First-principles data

Formula	Symmetry	System	Functional	Remark	Result
Si	-	substitutional Ge complexed with the C interstitial, defect charge +1, Cs point symmetry	PBEsol at r2SCAN's lattice	-	bond length C-Si (the shortest at the defect, 64-site cell, one k-point) 1.779 Å
alpha-Al₂O₃	R3̄c, no. 167	C atom occupying an O lattice site complexed with a Si atom occupying an Al lattice site, C1-symmetric defect with net charge -1	RPBE at r2SCAN's lattice	-	bond length C-Si (at the defect) 1.724 Å
α-quartz SiO₂	P3₂21, no. 154	C atom occupying an O lattice site complexed with a Ge atom occupying a Si lattice site, C1-symmetric defect with net charge -1	PBEsol at r2SCAN's lattice	-	bond length C-Si (at the defect) 1.780 Å
C-face 4H-SiC(0001̄) with 1 ML of H in on-top sites	-	surface C atom (bonded to 3 Si, and to O of the adsorbate; level with the adsorbate-free surface's top heavy atom) beside reacted atomic O (turned into OH (with H from the slab, on C)), 1.02 nm⁻² coverage	r2SCAN+rVV10	other products may be lower	bond length C-Si 1.89 Å; bond length C-O (to the adsorbate) 1.48 Å